Calculated properties

Crystal; Space group; System; Functional; Atomic volume [Å³ per atom]
chalcopyrite copper gallium ditelluride; -; ε_[100] = +1%, uniaxial; PET-OMat-S (machine-learned potential); 28
hexagonal W₃Se₂Te₄; P6̄m2; ε_[0001] = -0.8%, uniaxial; r2SCAN+rVV10; 25
cubic AgTlInAlF₆; F4̄3m; -; LAK; 16
tetragonal LaPd₅Sn₂; I4/mmm; -; PET-OMAD-S (machine-learned potential); 18